According to r2SCAN, Ba6Ca2RuIr3O18 in Cm has a closest Ru–O contact distance of 1.87 Å, a closest Ir–O contact distance of 1.88 Å, a closest Ca–O contact distance of 2.21 Å and a closest Ba–O contact distance of 2.83 Å.